At the r2SCAN meta-GGA level, the Ru-Rh-Al compound RuRh5Al6 (#71) shows a V/N of 13.2 Å^3/atom.
According to r2SCAN meta-GGA, lead zirconate titanate 50/50 (Pb2ZrTiO6) (#99) has a shear modulus G of 47.2 GPa, an elastic modulus of 124 GPa, a Poisson's ratio of 0.31, a density of 7.82 g/cc, an inverse volume compressibility of 95.1 GPa and an elastic anisotropy index Aᵁ of 1.7. In the lab, PbZr0.5Ti0.5O3 (alloy) shows a shear modulus of 30 GPa (ceramic, sample possibly porous) and a bulk modulus of 76 GPa (ceramic, sample possibly porous).